DFT results

[GGA-PBEsol] SbPS2Se2 (P1): electron effective mass m* = 0.28 m_0